DFT results

When CaCuSn2 (Cmcm) is calculated with DFT-r2SCAN, the real part of the relative permittivity at 633 nm is 0.25 and the optical dielectric constant (imaginary part, 633 nm) is 20.

We ran DFT-r2SCAN on MoZnGa2 (I4/mmm) and found that its real part of the relative permittivity at 633 nm is 25 and its optical dielectric constant (imaginary part, 633 nm) is 12.

When InGa9Sn2 (P4/mmm) is calculated with DFT-r2SCAN, the real part of the relative permittivity at 633 nm is -50 and the optical dielectric constant (imaginary part, 633 nm) is 22.

When Sc5Pd2As (I4/mcm) is calculated with DFT-r2SCAN, the real part of the relative permittivity at 633 nm is -4.1 and the optical dielectric constant (imaginary part, 633 nm) is 12.

When Y2Rh2Zn3 (C2/m) is calculated with DFT-r2SCAN, the real part of the relative permittivity at 633 nm is -4.3 and the optical dielectric constant (imaginary part, 633 nm) is 15.

When ScCoNiIn (F-43m) is calculated with DFT-r2SCAN, the real part of the relative permittivity at 633 nm is 2.9 and the optical dielectric constant (imaginary part, 633 nm) is 18.

When Y6Cu5Ga (Cmmm) is calculated with DFT-r2SCAN, the real part of the relative permittivity at 633 nm is -1.4 and the optical dielectric constant (imaginary part, 633 nm) is 9.3.

When MgRhPdSb (F-43m) is calculated with DFT-r2SCAN, the real part of the relative permittivity at 633 nm is 2.9 and the optical dielectric constant (imaginary part, 633 nm) is 7.3.

When TaNbGe (Fmmm) is calculated with DFT-r2SCAN, the real part of the relative permittivity at 633 nm is 5.4 and the optical dielectric constant (imaginary part, 633 nm) is 25.

We ran r2SCAN+rVV10 on BaZnBi2 (P4/nmm) and found that its real part of the relative permittivity at 633 nm is 11 and its optical dielectric constant (imaginary part, 633 nm) is 8.6.

We ran DFT-r2SCAN on Sc4Ir2PtZn (R-3m) and found that its real part of the relative permittivity at 633 nm is -3.7 and its optical dielectric constant (imaginary part, 633 nm) is 9.9.

When Sc2AuSi (Amm2) is calculated with DFT-r2SCAN, the real part of the relative permittivity at 633 nm is 3.2 and the optical dielectric constant (imaginary part, 633 nm) is 21.

We ran DFT-r2SCAN on ZrZnAl (P6_3/mmc) and found that its real part of the relative permittivity at 633 nm is 3.6 and its optical dielectric constant (imaginary part, 633 nm) is 19.

When AuZnAl (F-43m) is calculated with DFT-r2SCAN, the real part of the relative permittivity at 633 nm is -20 and the optical dielectric constant (imaginary part, 633 nm) is 4.9.

We ran DFT-r2SCAN on La2Pd3ZnP4 (P-4m2) and found that its real part of the relative permittivity at 633 nm is 6.2 and its optical dielectric constant (imaginary part, 633 nm) is 13.

We ran DFT-r2SCAN on BaPt2In2 (C2/c) and found that its real part of the relative permittivity at 633 nm is -6.7 and its optical dielectric constant (imaginary part, 633 nm) is 13.

We ran DFT-r2SCAN on SrMg9Zn2 (I4_1/amd) and found that its real part of the relative permittivity at 633 nm is -25 and its optical dielectric constant (imaginary part, 633 nm) is 21.

We ran r2SCAN+rVV10 on La2N (P-3m1) and found that its real part of the relative permittivity at 633 nm is -4.4 and its optical dielectric constant (imaginary part, 633 nm) is 9.2.

We ran DFT-r2SCAN on Y2CuIn (P4/mmm) and found that its real part of the relative permittivity at 633 nm is 0.61 and its optical dielectric constant (imaginary part, 633 nm) is 18.

When YPt9Al2 (P4/mmm) is calculated with DFT-r2SCAN, the real part of the relative permittivity at 633 nm is 15 and the optical dielectric constant (imaginary part, 633 nm) is 30.

When Ag2Ga10Sn (Fmmm) is calculated with DFT-r2SCAN, the real part of the relative permittivity at 633 nm is -42 and the optical dielectric constant (imaginary part, 633 nm) is 25.

When MgPt5P (P4/mmm) is calculated with DFT-r2SCAN, the real part of the relative permittivity at 633 nm is 2.0 and the optical dielectric constant (imaginary part, 633 nm) is 33.

We ran DFT-r2SCAN on Sc2MgCu (P4/mmm) and found that its real part of the relative permittivity at 633 nm is -6.2 and its optical dielectric constant (imaginary part, 633 nm) is 14.

When Ti2ZnSn (I4/mmm) is calculated with DFT-r2SCAN, the real part of the relative permittivity at 633 nm is 3.0 and the optical dielectric constant (imaginary part, 633 nm) is 18.